Calculated properties

Crystal	Symmetry	System	Method	Remark	Result	experiment
MoSeTe	P-3m1, no. 164	-	GLLB-SC	-	hole mass (harmonic mean over directions) 1.254 m_e	-
In3Ga2PAs4	Imm2	-	PET-OMAD-S (machine-learned potential)	without LO-TO splitting	top optical phonon 317 cm⁻¹	-
alpha-HgI2	P42/nmc, no. 137	-	HSE06@PBE	-	calculated smallest direct gap 2.057 eV	band gap 2.2 eV (red, approximate value)
Ga3PAsSb	Cm	(010) surface, 6.2 Å film	PET-MAD-S 1.6 (machine-learned potential)	-	surface energy 0.68 J/m²	-
NiP2SnSe6	C2, no. 5	2D slab, 1L	PBEsol	-	calculated band gap 0.00 eV	-
MoSnS4	C2/m, no. 12	2D slab, 1L	LDA	-	density of states within about 0.2 eV of the Fermi level 0.361 states/eV per atom	-
GaInSeTe	P3m1, no. 156	2D slab, 3 layers thick	HSE06@PBE	-	calculated band gap 0.89 eV	-
WMoS2Se2	P-6m2	Sc substituting for W, 1 in 4	LDA	doubtful: it includes the strain energy of another functional's geometry	substitution energy -0.06 eV	-
Mg3CTe	Pm-3m	neutral C vacancy, 35-atom cell	PBE	-	calculated gap between filled and empty levels 0.000 eV	-
L21 AlCo2Cr	-	-	WC	-	calculated band gap 0.00 eV	band gap 0 eV (L2_1, metallic, no gap)
ThSiS	I4/mmm	O substituting for S, 1 in 10	rev-vdW-DF2	doubtful	density of states within about 0.4 eV of the Fermi level 0.205 states/eV per atom	-
SnGe2SiO8	C2, no. 5	-	PBE	-	calculated band gap 2.84 eV	-